HSE06+D3(BJ) predicts that a sheet of PtTeSe₄ [#12] (1 monolayer) has a theoretical lowest direct band-gap energy E_dir of 1.203 eV.
OFR2 predicts that the neutral potassium self-interstitial in KTiF₂Cl₂ [#123] (pure-element reservoirs, 24-atom supercell) (remark: doubtful: it includes the strain energy of another functional's geometry) has an E_form of -1.19 eV.
hybrid DFT (HSE06) gives a neutral cobalt-on-platinum antisite in Fe₂CoPtB₂ [#42] (pure-element reservoirs, 36-atom supercell) (remark: doubtful: it includes the strain energy of another functional's geometry) an E_form of -0.31 eV.
evGW0@r2SCAN predicts that antimony incorporated on the selenium sublattice (next to 5 Ba and 1 Ca) in ordered Ba₀.₇₅Ca₀.₂₅Se [#65] (substituted fraction x = 1/16) has a theoretical gap between the highest occupied and lowest unoccupied levels of 1.210 eV.